Calculated properties

TPSS run on D03 Fe3Ga, FM spin arrangement (remark: doubtful: it includes the strain energy of another functional's geometry) finished: heat of formation = -0.13 eV atom⁻¹